Al3InC2O2 in P3m1 by DFT (r2SCAN) (remark: doubtful: it includes the strain energy of another functional's geometry) => alloy formation enthalpy from the P3m1 parent compounds In2CO and Al2CO 102.0 meV per atom